First-principles data

B2 MnZn (Pm-3m), +0.8% biaxial strain in the (001) plane | optB88-vdW | density of states within about 0.4 eV of the Fermi level: 0.681 states/eV per atom | largest spin moment on one atom: 3.276 μB [measured: unstrained Mn0.50Zn0.50 (alloy, β1, CsCl type, Pm-3m): ordered moment = 3.4 μB (for Mn, canted, total Mn moment, neutron diffraction)]
rutile germanium dioxide | PBEsol+D3(BJ) | computed band gap: 1.57 eV [measured: band gap = 4.68 eV (rutile)]
MgCd<sub>5</sub>S<sub>3</sub>Se<sub>3</sub> (P3m1) | r2SCAN | mean electron mass: 0.15 electron masses
Mg<sub>3</sub>ZnO<sub>4</sub> (R-3m), +0.5% uniaxial strain parallel to [11-20] | PBE | volume: 9.8 Å³ per atom